First-principles data

When the Shockley partial of 30° character in cubic CdTe (space group F-43m, cubic) (b = 1/6⟨112⟩, line direction ⟨110⟩, slip plane (111), lowest-energy core found, periodic dislocation dipole, core separation 22 Å) is calculated with r²SCAN (remark: not checked against measurements), the lower end of the bond-angle range at the Te core is 84 degrees, the largest bond angle in the Te core is 134 degrees, the minimum Voronoi atomic volume deviation from the bulk value in the Te dislocation core is -3.4 % and the maximum change in atomic Voronoi volume relative to bulk at the Te core is 6.8 %.